Simulation summary

ZrPb in Cmcm
functional: HSE06
ΔEf: -0.20 eV/atom

Zr3Se2Te4 in P-3m1
functional: HSE06+D3(BJ)
elastic tensor component C33: 65.47 GPa
elastic tensor component C44: 25.90 GPa
νH: 0.186